Computed values

HSE06 on r2SCAN+rVV10 geometries run on polar o-phase (Pca21) HfO₂ (010) film with 6 layers of metal ions and vacuum on both sides, polar axis c, with 1 × (O replaced by 2 F) on each face per 26 Å² cell (remark: this method missed its lab check; the k-mesh can miss a band edge) finished: average bulk-referenced IP of the two surfaces = 9.93 eV